Brittle cleavage on a (111) plane containing an interstitial nitrogen layer in Cu [Fm-3m, #225] (4.52 N atoms/nm² (1 per 4 primitive surface cells), charge-neutral supercell, cleaved between atomic layers 2.06 Å apart) was studied in r2SCAN (remark: not checked against measurements), where its change in work of separation per N solute atom vs. the undoped crystal, without surface relaxation equals -0.28 eV, its ideal cleavage strength (rigid separation) equals 21.8 GPa and its peak traction change Δσ_max/σ_max,0 relative to the pure crystal equals -2.2 %.